Relaxed structures from a DFT study of these cases:
- an As vacancy with added 2 F near the interface of Al2O3 on cation-terminated In0.5Ga0.5As(001)
- an As vacancy near the interface of Al2O3 on cation-terminated In0.5Ga0.5As(001)

They can include metastable forms and reference structures, such as a clean host or a free molecule. Learned potentials proposed many of the starting structures, and made any amorphous part.

A periodic cell (Al58As47F2Ga28H2In28O98, charge +1), relaxed in r2SCAN:
263
Lattice="11.849 0 0 0 11.7451 0 0.4268 0.5867 31.418" pbc="T T T"
In 6.545 5.633 0.02
In 0.477 0.117 0.056
Ga 9.115 3.138 0.104
O 7.907 10.605 0.129
Ga 2.678 3.316 0.241
In 11.45 6.611 0.274
In 6.159 0.067 0.456
Ga 2.931 9.178 0.861
Ga 9 9.284 0.853
As 4.405 4.746 1.526
As 7.675 1.815 1.668
As 10.284 4.716 1.668
As 1.705 1.67 1.829
As 1.572 7.474 1.835
As 7.561 7.474 1.752
As 10.576 10.786 1.895
As 4.452 10.635 2.01
In 0.082 3.226 3.126
In 5.954 3.276 3.083
Ga 9.051 0.374 3.235
Ga 3.133 6.094 3.197
Ga 8.913 6.081 3.248
In 6.031 8.971 3.29
In 0.113 9.121 3.324
Ga 3.038 0.357 3.396
As 1.721 4.644 4.65
As 7.669 10.546 4.641
As 4.496 1.804 4.728
As 10.343 1.849 4.729
As 7.554 4.635 4.705
As 4.368 7.603 4.746
As 10.328 7.578 4.687
As 1.721 10.555 4.803
In 6.071 0.254 6.145
In 0.12 6.129 6.131
Ga 8.994 9.08 6.142
In 11.925 0.317 6.169
Ga 3.081 3.23 6.163
Ga 8.956 3.238 6.196
In 6.012 6.146 6.177
Ga 3.063 9.094 6.239
As 1.706 1.773 7.634
As 10.341 4.699 7.65
As 7.619 7.632 7.636
As 10.345 10.552 7.629
As 7.63 1.734 7.664
As 4.436 4.673 7.662
As 1.69 7.599 7.654
As 4.456 10.57 7.663
Ga 3.076 0.315 9.089
Ga 8.997 0.263 9.11
In 6.053 3.222 9.134
In 11.941 3.217 9.107
Ga 3.07 6.139 9.094
Ga 8.978 6.168 9.11
In 6.031 9.082 9.127
In 11.927 9.072 9.095
As 1.687 10.576 10.522
As 10.364 1.732 10.595
As 4.434 1.774 10.599
As 1.682 4.714 10.571
As 7.634 4.713 10.639
As 4.45 7.561 10.581
As 10.354 7.596 10.603
As 7.636 10.545 10.594
Ga 3.047 9.075 11.911
In 6.084 0.33 12.037
Ga 3.052 3.272 12.011
Ga 8.969 9.042 12.044
In 11.943 0.235 12.055
Ga 9.05 3.241 12.062
In 11.968 6.155 12.091
In 5.995 6.123 12.166
As 4.455 10.476 13.338
As 1.733 1.763 13.45
As 7.637 1.858 13.524
As 1.659 7.752 13.488
As 10.303 10.515 13.511
As 10.49 4.627 13.642
As 4.286 4.701 13.648
As 7.69 7.555 13.606
Ga 3.128 11.958 14.725
Ga 8.989 0.321 14.903
In 6.035 9.128 14.901
In 5.955 3.231 15.041
Ga 2.978 6.365 15.002
In 11.823 9.037 15.047
In 12.024 3.011 15.117
Ga 9.054 6.027 15.082
F 1.595 5.933 16.246
As 1.623 10.718 16.21
As 4.631 1.339 16.294
As 7.513 10.745 16.324
F 1.964 3.428 16.438
As 4.53 7.618 16.448
As 7.661 4.544 16.549
As 10.378 1.564 16.57
As 10.42 7.443 16.657
Ga 2.924 9.108 17.436
Ga 8.807 9.115 17.541
Ga 3.139 2.523 17.677
In 6.457 6.452 17.814
Ga 8.89 2.852 18.042
In 0.408 0.414 18.07
O 1.554 8.056 18.174
In 6.158 0.355 18.312
In 0.451 6.32 18.297
O 7.412 8.175 18.41
O 1.644 2.007 18.644
O 7.888 1.503 18.937
O 4.284 3.343 18.893
H 9.655 3.753 19.044
O 2.817 10.087 19.102
O 8.76 10.195 19.14
O 3.362 6.055 19.471
O 4.348 0.737 19.564
O 0.753 4.657 19.606
Al 1.37 9.047 19.605
Al 4.552 4.848 19.741
O 5.75 10.281 19.679
O 6.057 5.835 19.778
Al 7.243 9.313 19.781
O 11.502 9.348 19.817
Al 1.172 2.976 20.03
O 11.685 11.763 20.012
Al 10.205 10.668 20.162
Al 4.059 10.832 20.157
O 11.789 6.966 20.436
Al 4.398 2.269 20.576
Al 8.036 1.489 20.762
O 11.492 2.545 20.79
O 6.294 2.22 20.878
O 2.278 8.34 20.942
Al 3.107 6.828 20.971
O 9.597 0.516 21.131
O 2.604 2.96 21.065
Al 0.476 5.501 21.167
O 7.208 8.216 21.2
O 4.76 4.037 21.333
Al 11.023 8.349 21.331
Al 6.204 6.718 21.353
O 9.608 9.546 21.416
O 8.585 3.116 21.492
Al 11.448 0.89 21.672
O 3.224 10.628 21.802
Al 10.313 3.302 21.927
Al 6.727 3.701 21.896
O 2.122 5.652 21.924
O 7.359 11.933 21.913
O 4.556 6.936 21.968
O 4.325 1.203 22.149
O 10.995 4.919 22.186
O 6.945 5.447 22.343
O 1.284 0.941 22.39
Al 3.08 4.099 22.419
O 9.921 7.393 22.456
Al 8.517 8.556 22.502
O 0.358 9.066 22.507
Al 2.179 9.258 22.472
Al 6.002 1.091 22.615
Al 8.996 11.505 22.823
Al 2.899 12.109 22.825
O 10.88 11.452 23.044
O 11.038 2.306 23.211
O 6.533 2.703 23.344
Al 10.321 6.028 23.467
O 1.631 3.761 23.598
O 2.897 8.101 23.629
O 4.184 4.762 23.672
O 8.568 9.97 23.671
Al 1.093 2.07 23.798
Al 3.833 6.57 23.805
O 7.632 7.687 23.829
Al 11.826 10.227 23.818
O 8.848 1.19 23.943
Al 7.315 5.985 24.029
O 1.816 10.338 24.06
O 8.989 5.167 24.209
O 6.188 0.467 24.371
O 2.835 1.298 24.355
O 11.782 6.36 24.429
Al 7.34 1.795 24.606
Al 1.211 5.113 24.731
O 5.306 6.81 24.731
Al 10.338 1.674 24.889
Al 8.197 8.937 25.102
Al 2.424 8.984 25.098
O 12.119 1.457 25.223
Al 5.066 4.663 25.23
O 6.832 4.785 25.23
O 2.663 5.943 25.244
O 11.041 9.549 25.232
O 6.376 9.541 25.386
O 9.493 7.558 25.554
Al 8.571 4.141 25.7
Al 11.425 7.766 25.704
O 10.269 3.357 25.763
Al 6.099 11.222 25.849
Al 3.726 1.465 25.887
Al 5.42 8.157 25.897
O 4.66 3.03 25.951
O 7.854 2.527 26.071
O 1.267 8.312 26.209
O 3.751 8.756 26.213
O 9.772 0.494 26.255
O 1.065 4.302 26.306
O 4.594 11.797 26.534
O 8.613 9.697 26.696
Al 10.307 10.504 26.699
Al 0.764 1.048 26.836
O 4.564 5.359 26.9
Al 2.651 5.104 27.022
O 11.166 6.56 27.049
O 2.419 1.49 27.118
Al 11.444 3.666 27.084
Al 9.4 6.647 27.059
O 6.598 7.469 27.081
O 12.118 11.173 27.055
O 8.756 5.032 27.249
O 6.97 12.049 27.195
Al 8.486 1.268 27.359
Al 2.624 8.096 27.599
Al 4.892 3.66 27.728
O 11.57 2.068 27.86
O 1.944 6.451 27.98
Al 7.651 8.832 28.037
Al 5.627 6.328 28.128
O 3.138 3.807 28.204
O 10.841 9.448 28.209
Al 12.134 6.204 28.449
O 4.191 7.559 28.404
O 6.074 9.71 28.438
Al 5.441 12.095 28.354
O 4.942 2.084 28.454
O 8.845 2.654 28.537
O 6.302 4.607 28.469
O 8.885 7.457 28.47
Al 12.229 10.418 28.618
Al 8.046 4.209 28.72
O 11.774 4.492 28.683
O 1.978 9.525 28.687
Al 3.109 1.952 28.754
O 9.259 12.035 28.802
O 3.735 11.9 29.145
Al 10.565 1.421 29.219
Al 5.212 8.564 29.432
Al 10.012 8.472 29.463
O 8.453 9.495 29.525
O 6.206 7.111 29.746
O 11.454 7.181 29.681
O 11.764 11.777 29.715
Al 3.041 10.473 29.763
Al 8.101 11.155 29.787
O 6.545 12.026 29.83
O 1.745 2.134 29.915
Al 0.658 3.536 30.02
O 8.348 4.742 30.435
O 10.911 2.678 30.57
O 4.196 9.379 30.587
H 4.152 3.267 30.689
O 1.506 4.654 31.069
O 10.479 8.815 31.183
O 2.154 10.781 31.25

A periodic cell (Al58As47F2Ga28H2In28O98, charge +1), relaxed in r2SCAN:
263
Lattice="11.849 0 0 0 11.7451 0 0.4268 0.5867 31.418" pbc="T T T"
In 0.476 0.131 0.05
In 6.534 5.641 0.016
Ga 9.104 3.149 0.101
O 7.89 10.607 0.136
Ga 2.671 3.328 0.242
In 11.45 6.605 0.27
In 6.146 0.07 0.467
Ga 2.914 9.177 0.846
Ga 8.988 9.284 0.848
As 4.401 4.746 1.522
As 7.668 1.817 1.664
As 10.273 4.717 1.665
As 7.551 7.471 1.747
As 1.699 1.672 1.825
As 1.566 7.471 1.828
As 10.568 10.785 1.883
As 4.435 10.625 2.005
In 0.063 3.217 3.12
In 5.941 3.268 3.078
Ga 9.041 0.365 3.223
Ga 3.122 6.085 3.19
Ga 8.9 6.073 3.244
In 6.013 8.959 3.282
In 0.098 9.115 3.311
Ga 3.023 0.344 3.392
As 1.707 4.632 4.635
As 7.659 10.53 4.624
As 4.484 1.789 4.72
As 10.33 1.831 4.721
As 7.543 4.621 4.699
As 4.356 7.585 4.741
As 10.319 7.566 4.677
As 1.707 10.537 4.796
In 6.061 0.23 6.129
Ga 3.055 3.206 6.147
In 0.114 6.119 6.119
Ga 8.978 9.061 6.129
In 11.908 0.295 6.162
Ga 8.939 3.213 6.186
In 5.997 6.124 6.171
Ga 3.047 9.069 6.231
As 1.693 1.742 7.627
As 4.404 4.65 7.64
As 10.344 4.668 7.621
As 7.609 7.609 7.623
As 4.446 10.542 7.644
As 10.328 10.527 7.618
As 7.615 1.704 7.656
As 1.673 7.582 7.659
Ga 8.985 0.23 9.105
Ga 3.059 0.269 9.075
In 5.994 3.172 9.099
In 11.922 3.183 9.098
Ga 3.049 6.105 9.09
Ga 8.98 6.13 9.069
In 6.01 9.051 9.113
In 11.907 9.061 9.099
As 7.61 4.657 10.546
As 1.672 10.557 10.535
As 4.401 1.717 10.596
As 10.359 1.69 10.593
As 1.677 4.657 10.572
As 4.426 7.532 10.57
As 10.349 7.545 10.579
As 7.613 10.512 10.58
Ga 3.011 9.025 11.919
In 6.052 0.279 12.037
Ga 3.027 3.202 12.028
Ga 8.97 3.187 11.993
Ga 8.959 8.997 12
In 11.992 0.27 12.092
In 6.03 6.078 12.078
In 11.961 6.101 12.077
As 4.397 10.452 13.341
As 10.342 10.452 13.428
As 7.616 1.79 13.52
As 10.353 4.599 13.524
As 1.664 7.664 13.514
As 1.715 1.803 13.616
As 4.391 4.607 13.56
As 7.658 7.524 13.551
Ga 3.067 11.859 14.816
Ga 8.995 11.943 14.817
Ga 3.172 6.284 14.867
In 5.956 9.032 14.851
Ga 9.018 6.017 15.039
In 11.783 8.982 15.032
In 11.665 2.953 15.065
In 5.989 3.193 15.089
F 2.03 5.495 16.183
As 7.602 10.525 16.182
As 4.679 1.242 16.308
As 1.606 10.566 16.279
As 4.536 7.537 16.446
As 10.302 1.337 16.564
As 7.7 4.518 16.562
As 10.438 7.342 16.63
F 11.814 4.146 16.852
Ga 2.892 8.931 17.542
Ga 8.86 9.013 17.572
In 0.641 5.866 17.825
In 6.479 6.425 17.83
Ga 8.948 2.781 18.003
In 0.455 0.353 18.087
In 6.457 11.919 18.1
Ga 3.466 1.926 18.182
O 1.486 7.773 18.157
O 7.415 8.165 18.459
O 1.649 2.063 18.561
O 7.898 1.484 18.942
O 4.446 3.26 19
H 9.725 3.654 19.012
O 3.109 9.963 18.99
O 8.748 10.218 19.104
O 3.452 6.002 19.471
O 4.08 0.816 19.621
O 0.778 4.71 19.606
Al 0.936 8.374 19.693
O 5.864 10.471 19.676
Al 4.633 4.798 19.776
O 6.126 5.803 19.808
O 11.307 9.296 19.794
Al 7.259 9.352 19.797
Al 1.201 3.014 19.994
O 11.692 11.734 20.019
Al 10.166 10.711 20.15
Al 4.076 10.835 20.106
O 11.841 7.099 20.588
Al 4.435 2.285 20.706
Al 8.033 1.49 20.77
O 11.528 2.564 20.764
O 6.306 2.195 20.936
Al 3.164 6.824 20.942
O 2.276 8.311 20.858
O 9.611 0.56 21.11
O 2.621 2.998 21.064
Al 0.498 5.553 21.148
O 7.173 8.263 21.222
O 4.799 4.043 21.408
Al 6.227 6.722 21.362
Al 10.902 8.44 21.432
O 8.592 3.136 21.482
O 9.514 9.665 21.477
Al 11.471 0.907 21.649
O 3.247 10.622 21.759
Al 10.333 3.323 21.891
Al 6.761 3.708 21.931
O 2.146 5.675 21.907
O 7.391 11.926 21.939
O 4.582 6.956 21.968
O 10.98 4.969 22.132
O 4.352 1.172 22.204
O 1.302 0.956 22.381
Al 3.076 4.134 22.433
O 6.967 5.467 22.37
Al 2.178 9.267 22.368
O 9.84 7.446 22.48
O 0.345 9.136 22.483
Al 8.433 8.621 22.554
Al 6.037 1.083 22.65
Al 9.018 11.503 22.819
Al 2.896 12.067 22.847
O 10.892 11.491 23.037
O 11.054 2.347 23.192
O 6.56 2.714 23.377
Al 10.308 6.053 23.442
O 1.626 3.795 23.596
O 2.876 8.125 23.572
O 4.169 4.794 23.694
O 8.553 10.008 23.732
Al 1.109 2.093 23.784
Al 3.823 6.602 23.807
Al 11.861 10.292 23.817
O 8.872 1.209 23.939
O 7.593 7.726 23.871
O 1.855 10.395 24.009
Al 7.311 6.018 24.053
O 8.99 5.208 24.22
O 6.22 0.476 24.399
O 2.835 1.32 24.356
O 11.768 6.394 24.4
Al 7.373 1.8 24.625
Al 1.2 5.149 24.725
O 5.292 6.836 24.74
Al 10.351 1.705 24.875
Al 2.433 9.016 25.043
Al 8.187 8.967 25.145
O 12.126 1.478 25.209
Al 5.07 4.685 25.233
O 6.835 4.813 25.248
O 2.644 5.993 25.239
O 11.055 9.594 25.214
O 6.376 9.57 25.421
O 9.493 7.604 25.563
Al 8.579 4.168 25.702
Al 11.424 7.806 25.686
O 10.279 3.386 25.751
Al 3.724 1.493 25.886
Al 5.419 8.18 25.907
Al 6.104 11.248 25.879
O 4.661 3.055 25.956
O 7.868 2.553 26.083
O 1.273 8.354 26.165
O 3.749 8.798 26.172
O 9.778 0.526 26.259
O 1.063 4.337 26.301
O 4.598 11.835 26.549
O 8.622 9.733 26.722
Al 10.315 10.536 26.695
Al 0.764 1.081 26.829
O 4.56 5.386 26.895
Al 2.649 5.14 27.014
O 11.178 6.595 27.033
O 12.121 11.205 27.047
O 2.418 1.522 27.12
Al 11.444 3.697 27.082
Al 9.412 6.676 27.059
O 6.618 7.488 27.075
O 6.972 12.085 27.217
O 8.774 5.057 27.25
Al 8.495 1.293 27.368
Al 2.625 8.139 27.559
Al 4.886 3.691 27.728
O 11.571 2.099 27.854
O 1.949 6.496 27.963
Al 5.636 6.351 28.114
Al 7.665 8.852 28.053
O 3.131 3.843 28.201
O 10.854 9.471 28.205
Al 12.142 6.236 28.436
O 4.204 7.602 28.354
Al 5.439 12.145 28.368
O 4.936 2.125 28.471
O 8.86 2.682 28.54
O 6.308 4.631 28.453
O 8.896 7.477 28.477
O 6.095 9.724 28.453
Al 0.388 10.447 28.608
Al 8.052 4.233 28.715
O 11.779 4.525 28.679
O 1.987 9.559 28.66
Al 3.102 1.986 28.757
O 9.258 12.062 28.814
Al 10.566 1.451 29.216
O 3.735 11.933 29.153
Al 5.209 8.581 29.422
Al 10.028 8.494 29.464
O 8.472 9.517 29.535
O 6.186 7.119 29.743
O 11.468 7.206 29.674
O 11.768 11.805 29.705
Al 3.043 10.496 29.752
Al 8.095 11.175 29.791
O 6.541 12.052 29.838
O 1.738 2.163 29.914
Al 0.653 3.566 30.02
O 8.34 4.759 30.434
O 10.909 2.704 30.567
O 4.186 9.389 30.573
H 4.138 3.277 30.686
O 1.501 4.678 31.075
O 10.48 8.816 31.19
O 2.143 10.786 31.235

A periodic cell (Al58As47F2Ga28H2In28O98, charge +1), relaxed in r2SCAN:
263
Lattice="11.849 0 0 0 11.7451 0 0.4268 0.5867 31.418" pbc="T T T"
In 6.54 5.633 0.019
In 0.483 0.119 0.054
Ga 9.111 3.143 0.106
O 7.891 10.597 0.141
Ga 2.676 3.332 0.25
In 11.457 6.592 0.276
In 6.148 0.063 0.465
Ga 2.918 9.17 0.845
Ga 8.993 9.275 0.853
As 4.391 4.76 1.521
As 7.657 1.821 1.659
As 10.263 4.72 1.669
As 7.539 7.477 1.745
As 1.687 1.68 1.825
As 1.558 7.478 1.832
As 10.561 10.793 1.882
As 4.424 10.635 2.001
In 0.05 3.221 3.123
In 5.927 3.276 3.073
Ga 9.027 0.375 3.22
Ga 3.109 6.098 3.192
Ga 8.884 6.084 3.243
In 5.999 8.969 3.278
In 0.085 9.123 3.311
Ga 3.009 0.355 3.39
As 1.683 4.653 4.63
As 7.634 10.552 4.618
As 4.46 1.809 4.714
As 10.305 1.85 4.719
As 7.518 4.64 4.691
As 4.333 7.608 4.739
As 10.293 7.587 4.673
As 1.683 10.558 4.791
In 6.032 0.253 6.124
Ga 3.031 3.233 6.14
In 11.93 6.135 6.113
Ga 8.95 9.087 6.123
In 11.88 0.315 6.157
Ga 8.91 3.239 6.182
In 5.971 6.145 6.165
Ga 3.018 9.095 6.227
As 7.576 1.74 7.646
As 1.656 1.781 7.611
As 4.373 4.68 7.635
As 10.298 4.705 7.621
As 1.631 7.612 7.642
As 7.57 7.645 7.611
As 4.407 10.577 7.637
As 10.288 10.561 7.613
Ga 3.021 0.318 9.059
Ga 8.938 0.271 9.096
In 5.966 3.211 9.1
In 11.876 3.212 9.083
Ga 3.009 6.144 9.072
Ga 8.932 6.178 9.071
In 5.971 9.087 9.104
In 11.859 9.083 9.086
As 1.625 4.7 10.542
As 4.373 7.579 10.549
As 1.619 10.608 10.496
As 10.3 1.741 10.582
As 4.37 1.753 10.587
As 7.554 4.721 10.555
As 10.285 7.603 10.584
As 7.562 10.56 10.568
Ga 2.966 9.098 11.878
In 6.016 0.32 12.05
Ga 8.922 3.25 11.993
Ga 2.983 3.251 11.984
In 11.918 6.152 12.048
Ga 8.891 9.064 12.016
In 11.892 0.26 12.059
In 5.952 6.139 12.089
As 4.348 10.491 13.339
As 1.565 7.792 13.442
As 1.664 1.801 13.523
As 7.573 1.861 13.516
As 10.29 4.705 13.533
As 10.246 10.519 13.475
As 4.292 4.662 13.551
As 7.58 7.589 13.552
Ga 3.016 6.373 14.767
Ga 2.999 11.901 14.795
Ga 8.93 0.303 14.888
In 11.603 2.926 14.888
In 5.939 9.136 14.889
In 5.899 3.228 15.064
Ga 8.989 6.171 15.091
In 11.617 8.942 15.057
F 1.58 5.762 15.957
As 1.521 10.552 16.203
As 4.617 1.266 16.262
As 7.482 10.702 16.3
As 4.452 7.532 16.411
As 7.65 4.531 16.516
As 10.359 1.462 16.628
As 10.385 7.366 16.747
F 2.753 3.98 17.237
Ga 2.87 9.018 17.498
Ga 8.79 9.063 17.49
In 6.465 6.443 17.779
Ga 3.409 2.261 17.988
Ga 8.876 2.836 18.033
In 1.887 5.66 18.086
In 0.537 12.021 18.119
O 1.577 7.708 18.155
In 6.217 12.052 18.272
O 7.337 8.196 18.393
O 1.702 1.95 18.67
O 7.879 1.494 18.961
O 4.57 3.239 19.041
H 9.627 3.734 19.045
O 3.024 10.036 18.966
O 8.755 10.17 19.125
O 4.297 0.777 19.536
O 3.484 5.929 19.488
O 0.901 4.607 19.634
Al 0.939 8.297 19.665
O 5.823 10.378 19.717
Al 4.757 4.759 19.831
O 6.151 5.843 19.799
O 11.334 9.234 19.788
Al 7.251 9.327 19.77
O 11.704 11.679 20.028
Al 1.25 2.902 20.08
Al 10.18 10.651 20.139
Al 4.072 10.819 20.093
O 11.9 7.046 20.622
Al 4.498 2.218 20.676
Al 8.069 1.461 20.783
O 11.544 2.519 20.793
O 2.314 8.276 20.825
O 6.349 2.169 20.973
Al 3.195 6.802 20.997
O 9.638 0.529 21.12
O 2.704 2.929 21.092
Al 0.528 5.487 21.146
O 7.236 8.241 21.207
O 4.854 4.018 21.439
Al 6.293 6.717 21.371
Al 10.942 8.396 21.433
O 8.622 3.102 21.52
O 9.579 9.643 21.504
Al 11.483 0.849 21.652
O 3.233 10.605 21.736
Al 10.356 3.282 21.922
O 2.194 5.62 21.899
O 7.421 11.893 21.948
Al 6.809 3.672 21.972
O 4.633 6.918 21.955
O 11.013 4.925 22.136
O 4.385 1.114 22.19
Al 2.195 9.241 22.346
O 1.319 0.936 22.378
O 7.01 5.441 22.372
Al 3.132 4.081 22.453
O 9.871 7.408 22.477
Al 8.476 8.6 22.549
O 0.377 9.103 22.486
Al 6.065 1.045 22.661
Al 9.046 11.471 22.824
Al 2.914 12.041 22.844
O 10.922 11.467 23.056
O 11.081 2.327 23.226
O 6.576 2.68 23.409
Al 10.336 6.018 23.437
O 2.903 8.089 23.547
O 1.658 3.764 23.596
O 4.201 4.765 23.716
O 8.58 9.98 23.736
Al 1.122 2.064 23.792
Al 3.843 6.567 23.842
Al 11.887 10.259 23.821
O 8.898 1.176 23.95
O 7.62 7.702 23.859
O 1.884 10.368 24.003
Al 7.344 5.996 24.058
O 9.02 5.177 24.222
O 2.861 1.296 24.352
O 11.791 6.362 24.401
O 6.244 12.183 24.408
Al 7.399 1.758 24.643
Al 1.222 5.118 24.727
O 5.322 6.822 24.741
Al 10.375 1.676 24.891
Al 2.456 8.983 25.025
Al 8.207 8.941 25.144
O 12.153 1.448 25.223
Al 5.109 4.636 25.245
O 2.66 5.975 25.237
O 11.077 9.565 25.218
O 6.867 4.792 25.252
O 6.398 9.543 25.423
O 9.51 7.577 25.564
Al 8.607 4.141 25.709
Al 11.443 7.779 25.684
O 10.303 3.361 25.762
Al 3.743 1.462 25.891
Al 5.441 8.159 25.914
Al 6.124 11.216 25.89
O 4.689 3.018 25.967
O 7.893 2.529 26.093
O 1.295 8.326 26.151
O 3.767 8.773 26.159
O 9.798 0.502 26.273
O 1.089 4.311 26.302
O 4.615 11.805 26.556
O 8.64 9.709 26.722
Al 10.334 10.51 26.699
Al 0.783 1.056 26.844
O 4.58 5.357 26.89
Al 2.669 5.118 27.02
O 11.197 6.578 27.037
O 2.438 1.501 27.125
Al 11.469 3.676 27.088
Al 9.43 6.657 27.065
O 6.64 7.463 27.077
O 12.14 11.179 27.053
O 6.989 12.064 27.221
O 8.795 5.037 27.254
Al 8.512 1.271 27.38
Al 2.639 8.12 27.551
Al 4.904 3.665 27.738
O 11.59 2.079 27.864
O 1.965 6.477 27.961
Al 5.654 6.329 28.113
Al 7.679 8.832 28.054
O 3.151 3.824 28.206
O 10.866 9.454 28.213
O 4.22 7.582 28.342
Al 12.159 6.222 28.443
O 6.104 9.702 28.442
Al 5.451 12.121 28.371
O 4.952 2.103 28.483
O 8.879 2.665 28.549
O 6.326 4.61 28.454
O 8.912 7.459 28.481
Al 0.4 10.429 28.618
Al 8.07 4.217 28.72
O 11.797 4.51 28.679
O 2 9.536 28.655
Al 3.117 1.968 28.766
O 9.269 12.046 28.827
Al 10.575 1.439 29.224
O 3.745 11.913 29.154
Al 5.218 8.562 29.418
Al 10.037 8.479 29.471
O 8.479 9.499 29.537
O 6.195 7.101 29.74
O 11.481 7.194 29.678
Al 3.052 10.476 29.749
O 11.779 11.791 29.708
Al 8.104 11.157 29.798
O 6.548 12.026 29.839
O 1.751 2.151 29.917
Al 0.664 3.553 30.026
O 8.35 4.751 30.435
O 10.919 2.695 30.573
O 4.193 9.369 30.571
H 4.143 3.272 30.698
O 1.507 4.677 31.071
O 10.485 8.803 31.196
O 2.145 10.772 31.226
